Simulation summary

Ba3Fe2PdO9 (P-3m1, No. 164)
functional: r2SCAN+U
volume dependence of the magnetic moment, ∂ln m/∂ln V: 0.73
bulk modulus: 140 GPa

ThVB4 (Cmmm, No. 65)
functional: r²SCAN
volume dependence of the magnetic moment, ∂ln m/∂ln V: 2.45
bulk modulus: 210 GPa

FeIr3Al2 (P4/mmm, No. 123)
functional: r²SCAN
volume dependence of the magnetic moment, ∂ln m/∂ln V: 0.39
bulk modulus: 251 GPa

Y6RuSb2 (P-62m)
functional: r2SCAN+rVV10
volume dependence of the magnetic moment, ∂ln m/∂ln V: 0.31
bulk modulus: 68.0 GPa